DFT results

HZO (HfZrO₄) (Pc, monoclinic), La_Zr–Al_Hf, polar orthorhombic phase, Hf and Zr in alternate (001) planes, charge -1, spin 1/2, about C1 symmetry, nucleus: Zr with 7 O at 2.06 to 2.28 Å, 2.14 Å from the atom with the most spin / HSE06 (remark: this charge is never the stable one; the isotropic part lacks core polarization) / ⁹¹Zr dipolar hyperfine term T (A∥ = a_iso + 2T) -0.36 MHz
α-alumina (R-3c, rhombohedral), Zr_Al–C_O, charge 0, spin 1/2, about C1 symmetry, nucleus: Zr with 5 O at 2.00 to 2.18 Å and 1 C at 2.04 Å, part of the defect, 2.04 Å from the atom with the most spin / PBEsol on HSE06 geometries (remark: the isotropic part lacks core polarization) / ⁹¹Zr dipolar hyperfine term T (A∥ = a_iso + 2T) -25.8 MHz
monoclinic ZrO2 (P21/c), F on O's site next to N on O's site, charge -1, spin 1/2, on the O site with 4 Zr at a mean 2.21 Å and the O site with 3 Zr at a mean 2.09 Å, about C1 symmetry, nucleus: Zr with 6 O at 2.10 to 2.30 Å and 1 F at 2.18 Å, with the most spin / DD-PBE0 on HSE06 geometries (remark: hardly checked against measurements for such a metal; the orbital term is left out, and may be large; the isotropic part lacks core polarization) / ⁹¹Zr dipolar hyperfine term T (A∥ = a_iso + 2T) -10.5 MHz
monoclinic hafnium oxide (P2₁/c, monoclinic), Zr_Hf–Al_Hf, charge 0, spin 1/2, about C1 symmetry, nucleus: Zr with 7 O at 2.05 to 2.42 Å, part of the defect, 4.75 Å from the atom with the most spin / r2SCAN on HSE06 geometries (remark: a lower, rearranged state exists; the isotropic part lacks core polarization; in a test radical the isotropic part was over 25% off the all-electron value) / ⁹¹Zr dipolar hyperfine term T (A∥ = a_iso + 2T) -0.11 MHz
alpha-quartz silica, Zr_Si–Hf_Si, charge -1, spin 1/2, about C1 symmetry, nucleus: Zr with 4 O at 1.97 to 2.00 Å, part of the defect and with the most spin / HSE06 (remark: hardly checked against measurements for such a metal; a lower, rearranged state exists; the orbital term is left out, and may be large; the isotropic part lacks core polarization) / ⁹¹Zr dipolar hyperfine term T (A∥ = a_iso + 2T) -12.3 MHz
wurtzite aluminum nitride (P6₃mc, hexagonal), V_N–Zr_Al, charge 0, spin 1, about Cs symmetry, nucleus: Zr with 4 N at 2.10 to 2.86 Å, part of the defect and with the most spin / r2SCAN on HSE06 geometries (remark: hardly checked against measurements for such a metal; the orbital term is left out, and may be large; the isotropic part lacks core polarization; in a test radical the isotropic part was over 25% off the all-electron value) / ⁹¹Zr dipolar hyperfine term T (A∥ = a_iso + 2T) -6.65 MHz
hexagonal lanthanum oxide (P-3m1, trigonal), Zr_La, charge 0, spin 1/2, about Cs symmetry, nucleus: Zr with 5 O at 2.06 to 2.17 Å, part of the defect and with the most spin / r2SCAN on HSE06 geometries (remark: hardly checked against measurements for such a metal; this charge is never the stable one; the orbital term is left out, and may be large; the isotropic part lacks core polarization; in a test radical the isotropic part was over 25% off the all-electron value) / ⁹¹Zr dipolar hyperfine term T (A∥ = a_iso + 2T) -5.82 MHz